First-principles data

Crystal	Symmetry	System	Method	Remark	Result	experimental value
GaAlSb2	P3m1	Mg substituting for Al (site 1 of 3), 1 in 12	PBE+D3	-	calculated widest gap near the Fermi level 0.361 eV; calculated gap between filled and empty levels 0.000 eV	-
intermetallic W$_3$Re	Pm$\bar{3}$n, no. 223	Re$_\text{W}^{0}$, Re-rich case, periodic cell with 32 atoms	PET-OMAD-S (machine-learned potential)	-	formation energy 0.13 eV	-
Cu3Au-type ZrIr$_3$ (111) surface	-	slab thickness = 4.6 Å	DFT-PBE	-	work function 4.38 eV	-
M'-type yttrium tantalate (010) surface	-	slab thickness = 10.8 Å	DFT-PBEsol	-	electron affinity 3.49 eV	-
rock-salt zirconium nitride (110) surface	-	slab thickness = 9.8 Å	LDA+SOC	-	calculated band gap 0.00 eV	bulk ZrN (NaCl type, Fm-3m): band gap 0 eV (a metal, no gap)
hafnium cobalt nickel silicide HfCoNiSi$_2$	I$\bar{4}$m2, no. 119	-	MACE-MPA-0 (machine-learned potential)	without LO-TO splitting	highest zone-center phonon frequency 478 cm⁻¹	-
intermetallic RuRh (11$\bar{2}$0) surface	P$\bar{6}$m2, no. 187	slab thickness = 6.7 Å	RPBE	doubtful: it includes the strain energy of another functional's geometry	surface energy 2.61 J/m²	-
LiSi$_2$N$_3$ (110) surface	Cmc2$_1$, no. 36	slab thickness = 9.1 Å	PBE+D3	-	ionization potential 5.49 eV	-